Calculated properties

Crystal	Space group	Theory	Remark	ΔH_mix relative to PbB2O3F2 (P31m) and PbB2S3F2 (P31m) [meV/atom]
monoclinic PbB2S2OF2	Cm	rVV10	doubtful: the cell and its end members may not have kept one structure	52.34